First-principles data

According to r2SCAN meta-GGA, orthorhombic LaZnAl (Imma) has a wavelength of the dip in reflectivity of 660 nm and a R at the reflectance dip of 62 %.
When RuSi (cubic) is measured, the density is 8.246 g/cm³. At the r2SCAN meta-GGA level, monoclinic RuSi (C2/m) shows a shear modulus G of 121 GPa, a Young's modulus of 313 GPa, a Poisson coefficient of 0.30, a mass per unit volume of 8.45 g/cm³, a bulk modulus of 257 GPa and a universal anisotropy index A^U of 0.34.
At the r²SCAN+rVV10 level, Cs5Am2S4AtCl8 (Immm) shows a normalized first moment of the occupied S 3p projected density of states about the VBM of -2.90 eV, an occupation n_6p per At atom of 5.7, a normalized first moment of the occupied At 6p projected density of states about the VBM of -0.38 eV, an occupation n_3p per Cl atom of 5.5 and a normalized first moment of the occupied Cl 3p projected density of states about the VBM of -2.11 eV.
According to r²SCAN+rVV10, cubic ThRhBi (F4̄3m) has a bulk modulus of 116 GPa.
At the r²SCAN shifted to the HSE06 gap level, SrCd(SeO3)2 (P21/c) shows a refractive index n (λ → ∞) of 1.79, an ε_∞ of 3.20, an optical constant n at 589 nm of 1.82, a long-wavelength birefringence of 0.018, an optical birefringence at 589 nm of 0.021 and a ν_d of 39.
At the r²SCAN+U level, MgFeTiO4 (P4122) shows a Ti–O nearest-neighbor distance of 1.91 Å, a Fe–O nearest-neighbor distance of 2.00 Å and a Mg–O nearest-neighbor distance of 2.07 Å.
According to r²SCAN+U, Fe2V2O7 (C2/m) has an occupation n_3d per Fe atom of 6.1, a normalized first moment of the occupied Fe 3d projected density of states about the VBM of -3.66 eV, an occupation n_3d per V atom of 2.9, a normalized first moment of the occupied V 3d projected density of states about the VBM of -5.31 eV, an occupation n_2p per O atom of 4.9 and a normalized first moment of the occupied O 2p projected density of states about the VBM of -4.43 eV.
According to r²SCAN+U, tetragonal MnPtHfO₆ (P4₂nm) has a first-order pressure coefficient of the electronic gap of 22.2 meV/GPa, a theoretical bandgap volume deformation potential α_V of -5.24 eV, a theoretical V(∂E_g^dir/∂V) of -5.24 eV, a d ln M/d ln V of 0.71 and a bulk modulus of 236 GPa.
According to r2SCAN meta-GGA, orthorhombic Ba₂CuTaS₅ (Cmc2₁) has an avg. Bader vol. (Ba) of 25.6 Å³, an avg. Bader vol. (Cu) of 13.2 Å³, an avg. Bader vol. (Ta) of 12.7 Å³ and an avg. Bader vol. (S) of 27.8 Å³.
According to r2SCAN meta-GGA, orthorhombic Ti₂RhGa (Cmmm) has a PDOS(E_F) of titanium 3d orbitals per eV per atom of Ti of 0.88, a PDOS(E_F) of rhodium 4d orbitals per eV per atom of Rh of 0.37, a PDOS(E_F) of gallium 4s orbitals per eV per atom of Ga of 0.016 and a PDOS(E_F) of gallium 4p orbitals per eV per atom of Ga of 0.16.
According to r2SCAN meta-GGA, monoclinic Ca₂Ag₃Au (Cm) has a hyperbolic window width of 0.00 eV and an average imaginary part of the interband relative permittivity (800–2500 nm) of 26.
At the r²SCAN+SOC level, monoclinic Zn₂(PO₄)F (C2/c) shows a spin splitting of the valence band of 0.00 meV, a valence-band spin-splitting coefficient α of 0.00 eV Å, a conduction band spin-splitting energy of 0.00 meV and a spin-splitting parameter α of the conduction band of 0.00 eV Å.
According to r²SCAN+rVV10, monoclinic Ni₂MnTe₃ (P2₁/m) has an avg. Bader vol. (Ni) of 13.0 Å³, an avg. Bader vol. (Mn) of 12.0 Å³ and an avg. Bader vol. (Te) of 31.3 Å³.
According to r2SCAN meta-GGA, tetragonal BaCu₆As₄ (I4/mmm) has a luminous transmittance T_lum for a 10 nm thin film of 76 %, a hyperbolic window width of 0.00 eV and an average imaginary part of the interband relative permittivity (800–2500 nm) of 28.
According to r2SCAN meta-GGA, orthorhombic Ba₃IrZn₂ (Pnma) has a PDOS(E_F) of barium 5d orbitals per eV per atom of Ba of 0.92, a PDOS(E_F) of iridium 5d orbitals per eV per atom of Ir of 0.42 and a PDOS(E_F) of zinc 3d orbitals per eV per atom of Zn of 0.008.
According to r2SCAN meta-GGA, tetragonal Y₃MgIn₂ (P4/mmm) has an avg. Bader vol. (Y) of 19.9 Å³, an avg. Bader vol. (Mg) of 26.4 Å³ and an avg. Bader vol. (In) of 37.0 Å³.
According to r²SCAN+U+rVV10, orthorhombic CrI₂ (Cmc2₁) has an electron effective mass parallel to the layers of 1.4 m₀, an electron effective mass for density of states calculations of 5.9 m₀, an effective conduction band density of states (300 K) of 3.6e+20 cm⁻³, a spacing of the two lowest conduction bands in the spin channel of the CBM of 0.00 eV, a m_h of 2.5 m₀ and an effective hole mass in the layer plane of 2.0 m₀.
According to r2SCAN meta-GGA, C15 NpRu₂ has an ε_2^inter(3 eV) of 22 and an ε_2^inter(5 eV) of 11.
At the r2SCAN meta-GGA level, TiFeIr6 (P4/mmm) shows an E_f of -0.43 eV per atom.
At the r²SCAN+U level, orthorhombic CuNiCoO₄ (Imma) (remark: One compound that might be among its lowest competing phases, Cu5Co19O32 (structure by analogy, space group R3m, with 56 atoms in its primitive cell), went uncalculated, so the energy above the hull may be too low) shows an E above hull of 14 meV per atom.
At the r2SCAN meta-GGA level, RhSiTe (P21/c) shows a theoretical lowest direct bandgap including spin-orbit interaction of 0.90 eV.
According to r2SCAN meta-GGA, tetragonal Ca₂AgGa₇ (P4̄m2) has an unscreened intraband plasma energy of 4.89 eV, a smallest principal Drude plasma energy ħω_p of 2.38 eV, a ħω of the lowest plasmon of 13.19 eV, a −ε′/ε″ (633 nm) of 0.01, a solar absorptivity of the opaque material of 38 % and a luminous transmittance T_lum for a 10 nm thin film of 16 %.
At the r²SCAN+rVV10 level, monoclinic La₄RuTe₃ (P2/c) shows a ρλ figure of merit along the worst transport axis of 235 ×10⁻¹⁶ Ω m².
At the r2SCAN meta-GGA level, monoclinic Ca₈NiPd₂ (Cm) shows an avg. Bader vol. (Ca) of 21.4 Å³, an avg. Bader vol. (Ni) of 52.6 Å³ and an avg. Bader vol. (Pd) of 56.8 Å³.